Zr2Co3NiSi4 (C222, No. 21) by SevenNet-l3i5 (machine-learned potential) -> Hill shear modulus 61.12 GPa, Hill-averaged Young's modulus 165.2 GPa, polycrystalline Poisson's ratio ν (Hill average) 0.351, isotropic aggregate VP 6.432 km/s, speed of sound (shear waves, polycrystal) 3.078 km/s, θD from elastic constants 431.2 K
NbW3Se6Te2 (P3m1, No. 156) by rev-vdW-DF2 -> volume per atom 22.1 Å^3/atom
TaNbN (Cm, No. 8), biaxial ε∥ = +1.5%, (001) plane by DFT-PBEsol (remark: doubtful) -> E_strain 8.150 meV per atom
CrCo2PdN (P4/mmm, No. 123) by DFT-r2SCAN -> net magnetization 1.27 Bohr magnetons per atom
SrPdFeAs2 (F222) by DFT-r2SCAN -> volume per atom 20.3 Å^3/atom
In5N2As3 (R3m, No. 160) by SCAN+rVV10 (remark: doubtful: it includes the strain energy of another functional's geometry) -> enthalpy of formation 0.00 eV per atom
KAu2PO4 (I-42m, No. 121) by DFT-PBEsol -> enthalpy of formation -1.16 eV per atom
Cd3SSe2 (P3m1) by DFT-HSE06 -> electron effective mass m* 0.13 m₀
HfPd2O6 (P-31m, No. 162) by mBEEF -> volume per atom 11.1 Å^3/atom
BaTiAs2O8 (C2/m, No. 12) by DFT-HSE06 -> volume per atom 15.0 Å^3/atom
YFe2GeP (I4mm, No. 107), ε_[110] = -2.4%, uniaxial by DFT-r2SCAN -> calculated band gap 0.00 eV
HfCuPb (P6_3/mmc, No. 194), cell parameters taken from HfCuSn by DFT-PBEsol -> DOS within ~0.2 eV of EF 0.332 states/eV per atom